{"compound": "Ti2N2O", "space_group": "Cmc21", "method": "DFT-r2SCAN", "elastic Debye temperature [K]": 433.1}
{"compound": "Y4Te3S4", "space_group": "C2/m", "method": "DFT-PBEsol", "elastic Debye temperature [K]": 258.0}
{"compound": "HfMoSn2S8", "space_group": "C2/m", "method": "DFT-PBEsol", "elastic Debye temperature [K]": 258.1}
{"compound": "CuGa3P2Se2", "space_group": "P-4m2", "method": "DFT-PBEsol", "elastic Debye temperature [K]": 342.6}
{"compound": "Zr3WN4", "space_group": "Pmm2", "method": "DFT-PBEsol", "elastic Debye temperature [K]": 611.0}
{"compound": "Fe6CoNi3", "space_group": "Amm2", "method": "PET-OMat-S (machine-learned potential)", "elastic Debye temperature [K]": 335.4}
{"compound": "Mg3SnSe4", "space_group": "Cmmm", "method": "DFT-PBEsol", "elastic Debye temperature [K]": 321.4}
{"compound": "BaBO3", "space_group": "P1", "method": "DFT-PBEsol", "elastic Debye temperature [K]": 287.8}
{"compound": "Al2S3", "space_group": "Imm2", "method": "DFT-r2SCAN", "elastic Debye temperature [K]": 385.7}
{"compound": "FrCuS", "space_group": "Cmcm", "method": "DFT-PBEsol", "elastic Debye temperature [K]": 114.0}
{"compound": "La2SbTe", "space_group": "R-3m", "method": "DFT-HSE06", "elastic Debye temperature [K]": 222.9}
{"compound": "ordered In0.2Ga0.6Al0.2Sb", "space_group": "Imm2", "method": "PET-OMat-S (machine-learned potential)", "elastic Debye temperature [K]": 233.2}